With r2SCAN meta-GGA, we obtain for C$_2$SSc$_6$Se$_3$ (space group C2/m, #12) a Sc–C nearest-neighbor distance of 2.36 angstrom, a Sc–S nearest-neighbor distance of 2.57 angstrom and a Sc–Se nearest-neighbor distance of 2.64 angstrom.
Calculations on Ge$_3$La$_{10}$Sb$_3$ (space group P$\bar{6}$2m, #189) with r2SCAN meta-GGA yield a mean net atomic charge of La from Bader analysis of 1.14 e, a mean net atomic charge of Ge from Bader analysis of -1.93 e and a mean net atomic charge of Sb from Bader analysis of -1.81 e.
With r2SCAN meta-GGA, we obtain for Ca$_2$O$_6$PmTa (space group Pc, #7) a volume per atom of 13.3 Å3/atom.
With r²SCAN+U+rVV10, we obtain for Cl$_8$K$_5$Ti (space group Cmmm, #65) a mean Bader atomic volume of potassium of 21.4 Å^3, a mean Bader atomic volume of titanium of 9.6 Å^3 and a mean Bader atomic volume of chlorine of 35.0 Å^3.
With r2SCAN meta-GGA, we obtain for Sc5Rh4Zn (space group P4/mmm) a reflectance at a wavelength of 450 nm of 33 %, a reflectance at a wavelength of 550 nm of 46 %, a reflectance at a wavelength of 633 nm of 57 % and a reflectance at a wavelength of 650 nm of 58 %.
Calculations on NbRh$_2$Zn (space group Pmmn, #59) with r2SCAN meta-GGA yield an interband ε$_2$ at 3 eV of 26 and an interband ε$_2$ at 5 eV of 11.
Calculations on GeP$_3$Y$_4$ (space group Pm$\bar{3}$m, #221) with r2SCAN meta-GGA yield a volume per atom of 23.5 Å3/atom.
With r2SCAN meta-GGA, we obtain for Ba$_2$InO$_4$ (space group I4/mmm, #139) a real part of the relative permittivity at 633 nm of -0.66 and a dielectric loss factor ε″ at 633 nm wavelength of 1.9.
Calculations on Mg2TcO4 (space group Imm2) with r2SCAN meta-GGA yield an effective mass of electrons of 4.50 m₀.
With r2SCAN meta-GGA, we obtain for AlYZn$_{11}$ (space group C2/m, #12) an interband ε$_2$ at 0.5 eV of 46, an interband ε$_2$ at 0.75 eV of 37, an interband ε$_2$ at 1 eV of 41, an interband ε$_2$ at 1.25 eV of 37, an interband ε$_2$ at 1.5 eV of 41 and an interband ε$_2$ at 2 eV of 45.
Calculations on Ti2Cr4Ge3C3 (space group C2/c) with r2SCAN meta-GGA yield a (ρλ)_max (worst transport axis) of 40.9 ×10⁻¹⁶ Ω m².
Calculations on Au$_3$Ba$_2$Bi$_4$Cu (space group P$\bar{4}$m2, #115) with r²SCAN+rVV10 yield a plasma frequency ω$_p$ of 3.92 eV, a square root of the mean-square Fermi velocity of 6.77 ×10⁵ m/s, a bulk resistivity × electron mean free path of 23.5 ×10⁻¹⁶ Ω m², a minimum unscreened plasma frequency of 1.90 eV, a ħω_p (max) of 4.61 eV and a resistivity × MFP along the best axis of 17.4 ×10⁻¹⁶ Ω m².
Calculations on CrPd$_{12}$Y$_3$ (space group P4/mmm, #123) with r2SCAN meta-GGA yield a highest spin moment in any atom-centred sphere of 3.46 μB.
With r2SCAN meta-GGA, we obtain for KAlAs2O7 (space group P-1) an As 4p PDOS per atom integrated over occupied states of 1.2, a centroid of the occupied As 4p PDOS (E$_{VBM}$ = 0) of -4.80 eV, an O 2p PDOS per atom integrated over occupied states of 5.0 and a centroid of the occupied O 2p PDOS (E$_{VBM}$ = 0) of -2.36 eV.
Calculations on BaAgZnIn2 (space group Imm2) with r2SCAN meta-GGA yield a modulus of rigidity of 19.2 GPa, a Young modulus of 50.6 GPa, a transverse contraction ratio of 0.32, a calculated density of 6.82 g/cm3, a K of 46.3 GPa and an A$_U$ of 0.97.
Calculations on CoLa$_4$Zn (space group P$\bar{1}$, #2) with r2SCAN meta-GGA yield a volume per atom of 29.1 Å3/atom.